First-principles data

| Crystal | Space group | System | Method | Remark | Enthalpy difference with respect to the P3m1 structure [meV atom⁻¹] |
|---|---|---|---|---|---|
| CdMnTe<sub>2</sub> | I-42d, no. 122 | at 1.5 GPa | SCAN | doubtful: it includes the strain energy of another functional's geometry | -11.05 |
| AsCuO<sub>2</sub> | Immm, no. 71 | at 4 GPa | PET-OMAD-S (machine-learned potential) | - | -131.4 |
| BN<sub>2</sub>Sc | Pna2<sub>1</sub>, no. 33 | at 5 GPa | PBE | - | -482.2 |